Pt$_2$Se$_3$ (C2/m, monoclinic), neutral Se vacancy (V$_{Se}$) (site 2 of 3), 30 atoms per supercell
functional: r2SCAN+D3(BJ)
mean density of states in a window of roughly ±0.4 eV centred on E$_F$: 0.341 states/eV per atom

IrBaF$_6$ (R$\bar{3}$m, rhombohedral)
functional: vdW-DF2
mean density of states in a window of roughly ±0.4 eV centred on E$_F$: 0.612 states/eV per atom
near-E$_F$ spin polarization: -63.01 %
largest single-site spin moment (m$_{max}$): 0.697 μB

Ag$_2$Ba$_3$ (R$\bar{3}$, rhombohedral), Ca atom occupying a Ba lattice site (Ca$_{Ba}$) (14-fold site), substituted fraction x = 1/18
functional: BLYP
mean density of states in a window of roughly ±0.4 eV centred on E$_F$: 0.865 states/eV per atom

La2RuNi3As4 (C222)
functional: HISS
mean density of states in a window of roughly ±0.4 eV centred on E$_F$: 0.352 states/eV per atom

Au3Cu (Pm-3m), Pd substituting for Cu, 1 in 8
functional: HISS
mean density of states in a window of roughly ±0.4 eV centred on E$_F$: 0.222 states/eV per atom

BaSbAs$_2$ (C2/m, monoclinic), Pb atom occupying a Sb lattice site (Pb$_{Sb}$), substituted fraction x = 1/8
functional: HSEsol
mean density of states in a window of roughly ±0.4 eV centred on E$_F$: 0.115 states/eV per atom

Sn$_4$Rh$_6$La (P$\bar{6}$m2, hexagonal)
functional: r2SCAN-L
mean density of states in a window of roughly ±0.4 eV centred on E$_F$: 0.492 states/eV per atom

Sc4PtAu3 (Pmmm)
functional: BEEF-vdW
mean density of states in a window of roughly ±0.4 eV centred on E$_F$: 0.837 states/eV per atom

TaSn2Pt2Se10 (P-3m1), neutral Ta-on-Sn antisite, 45-atom cell
functional: rev-vdW-DF2
mean density of states in a window of roughly ±0.4 eV centred on E$_F$: 0.259 states/eV per atom

YPdAl5 (P4/mmm)
functional: HSEsol
mean density of states in a window of roughly ±0.4 eV centred on E$_F$: 0.255 states/eV per atom

Pd$_3$Ba$_2$As$_3$ (Immm, orthorhombic), neutral Ba vacancy (V$_{Ba}$) (next to 6 As and 8 Pd), 32 atoms per supercell
functional: DFT-PBEsol
mean density of states in a window of roughly ±0.4 eV centred on E$_F$: 0.466 states/eV per atom

ordered PtSe$_{1.5}$Te$_{0.5}$ (P2$_1$/m, monoclinic)
functional: DFT (LDA)
mean density of states in a window of roughly ±0.4 eV centred on E$_F$: 0.337 states/eV per atom

Y$_6$Sb$_5$Se (C2/m, monoclinic)
functional: DFT-r2SCAN
mean density of states in a window of roughly ±0.4 eV centred on E$_F$: 0.194 states/eV per atom

NbCo2Cu (Fm-3m), Au substituting for Cu, 1 in 8
functional: HLE17
mean density of states in a window of roughly ±0.4 eV centred on E$_F$: 0.615 states/eV per atom

Zr4N3 (C2/m)
functional: HISS
mean density of states in a window of roughly ±0.4 eV centred on E$_F$: 0.308 states/eV per atom

ordered Hf$_{0.5}$Ti$_{0.5}$TaSe$_4$, 2D sheet
functional: HISS
remark: doubtful: the cell's symmetry or starting geometry may have kept it from a lower structure
mean density of states in a window of roughly ±0.4 eV centred on E$_F$: 0.295 states/eV per atom

V$_4$C$_2$PS (P$\bar{6}$m2, hexagonal)
functional: optB88-vdW
mean density of states in a window of roughly ±0.4 eV centred on E$_F$: 0.630 states/eV per atom

GaAuZr$_4$ (P4/mcc, tetragonal), neutral Ga self-interstitial (Ga$_{i}$), 24 atoms per supercell
functional: r2SCAN+SOC
mean density of states in a window of roughly ±0.4 eV centred on E$_F$: 0.919 states/eV per atom

Sc3Te4 (P-1)
functional: DFT-HSE06
mean density of states in a window of roughly ±0.4 eV centred on E$_F$: 0.367 states/eV per atom

quadruple perovskite Cu$_3$Fe$_4$LaO$_{12}$, neutral Fe vacancy (V$_{Fe}$), 40 atoms per supercell
functional: DFT-PBEsol
mean density of states in a window of roughly ±0.4 eV centred on E$_F$: 0.437 states/eV per atom
near-E$_F$ spin polarization: -20.24 %
cell spin magnetic moment: 17.38 μB
largest single-site spin moment (m$_{max}$): 2.510 μB

Cr$_2$Mo (P6$_3$/mmc, hexagonal), neutral interstitial C atom (C$_{i}$), 36 atoms per supercell
functional: BEEF-vdW
mean density of states in a window of roughly ±0.4 eV centred on E$_F$: 1.220 states/eV per atom

YAgAl (P3m1), Cu substituting for Ag, 1 in 18
functional: SCAN+rVV10
mean density of states in a window of roughly ±0.4 eV centred on E$_F$: 0.534 states/eV per atom

Hf3Ta3NbC7 (P1), Cl substituting for C (site 4 of 7), 1 in 14
functional: DFT-PBEsol
mean density of states in a window of roughly ±0.4 eV centred on E$_F$: 0.293 states/eV per atom

V2AlN (R-3m)
functional: DFT-PBEsol
mean density of states in a window of roughly ±0.4 eV centred on E$_F$: 0.929 states/eV per atom